DFT results

Crystal & Space group & Case & Theory & Remark & Result \\
\hline
Zn4S2SeTe & Pm & - & LDA & - & hole mass (harmonic mean over directions) 0.268 m_e \\
monoclinic AuAsTe & C2/c, monoclinic & - & optB88-vdW & - & hole mass (harmonic mean over directions) 0.253 m_e \\
MgAgAs-type TiPtGe & - & - & LDA & - & hole mass (harmonic mean over directions) 0.659 m_e \\
cubic SiN$_{2}$ & Pa$\bar{3}$, cubic & - & LDA & doubtful & hole mass (harmonic mean over directions) 0.713 m_e \\
rhombohedral antimony sulfide & R$\bar{3}$c, rhombohedral & at 1 GPa & LDA & - & hole mass (harmonic mean over directions) 0.752 m_e \\
CsNaBr2 & P4/nmm & - & GGA-PBEsol & - & hole mass (harmonic mean over directions) 1.244 m_e \\
tetragonal PbHg$_{3}$Te$_{4}$ & I$\bar{4}$2m, tetragonal & - & r²SCAN & - & hole mass (harmonic mean over directions) 0.724 m_e \\
In2Ge2O5 & P-3m1 & - & rev-vdW-DF2 & - & hole mass (harmonic mean over directions) 1.194 m_e; median energy of the optical transitions 4.018 eV \\
C9H5N & P-1 & +1.5% biaxial strain in the (001) plane & rVV10 & doubtful & hole mass (harmonic mean over directions) 2.488 m_e \\
triclinic Pb$_{5}$GeO$_{8}$ & P$\bar{1}$, triclinic & - & r2SCAN+rVV10 & doubtful & hole mass (harmonic mean over directions) 2.197 m_e \\
tetragonal NaTl$_{2}$TaSe$_{4}$ & I$\bar{4}$2m, tetragonal & - & GAM & - & hole mass (harmonic mean over directions) 1.022 m_e; shear modulus (Hill average) 5.27 GPa; Young's modulus (Hill average) 14.33 GPa; elastic constant C11 31.61 GPa; elastic constant C12 11.56 GPa \\
monoclinic Ga$_{2}$Al$_{4}$N$_{3}$P$_{3}$ & Cm, monoclinic & +2% biaxial strain in the (100) plane & GGA-PBEsol & doubtful: the gap is so narrow that the bands may be inverted & hole mass (harmonic mean over directions) 0.491 m_e \\
tetragonal Rb$_{2}$SnClBr$_{5}$ & I4mm, tetragonal & - & HSE & doubtful & hole mass (harmonic mean over directions) 1.243 m_e \\
cubic Fr$_{2}$NiF$_{6}$ & Fm$\bar{3}$m, cubic & +1.5% biaxial strain in the (001) plane & BEEF-vdW & - & hole mass (harmonic mean over directions) 4.143 m_e \\
monoclinic PZO & P2$_{1}$/m, monoclinic & -1.2% uniaxial strain along [010] & r²SCAN & doubtful & hole mass (harmonic mean over directions) 1.756 m_e \\
BeMgHgSe3 & Cm & - & TM & doubtful & hole mass (harmonic mean over directions) 0.390 m_e \\
orthorhombic SiI$_{3}$At & Pmn2$_{1}$, orthorhombic & at 6 GPa & rev-vdW-DF2 & - & hole mass (harmonic mean over directions) 0.607 m_e \\
tetragonal Ag$_{2}$Bi$_{2}$ZrO$_{4}$Se$_{2}$ & I4/mmm, tetragonal & - & rev-vdW-DF2 & - & hole mass (harmonic mean over directions) 0.581 m_e \\
TiNiGe half-Heusler & - & +2.4% uniaxial strain along [111] & HLE16 & - & hole mass (harmonic mean over directions) 1.073 m_e \\
ScInGaAlAs4 & Pm & at 0.5 GPa & AM05 & - & hole mass (harmonic mean over directions) 0.147 m_e \\
monoclinic As$_{3}$N$_{5}$ & C2/c, monoclinic & at 5 GPa & r²SCAN & - & hole mass (harmonic mean over directions) 0.978 m_e \\
vacancy-ordered double perovskite rubidium hexachlorostannate & Fm$\bar{3}$m, cubic & - & GGA-PBEsol & doubtful & hole mass (harmonic mean over directions) 1.416 m_e \\
monoclinic Sn$_{3}$Si$_{3}$N$_{8}$ & C2, monoclinic & - & r²SCAN & doubtful & hole mass (harmonic mean over directions) 1.531 m_e \\
RbIF6 & R-3m & - & r²SCAN & doubtful & hole mass (harmonic mean over directions) 4.254 m_e \\